DFT results

- (100)-oriented Co2NiAl surface (I4/mmm, tetragonal), d_slab = 7.0 Å: EAM (force field) E_surf 1.68 J/m^2
- Ba2Ge (Pnma): PBE+D3 (remark: doubtful: the k-points may have missed a band edge, or a crossing of bands) computed electronic gap between occupied and empty levels 0.032 eV